DFT results

Si at the Σ3 (112)[1-10] symmetric tilt grain boundary in fcc Rh, substituting on the most open Rh site, one solute atom per 0.71 nm²; r²SCAN (remark: this method missed its lab check); E_seg relative to a substitutional site in bulk Rh (negative if bound) 0.14 eV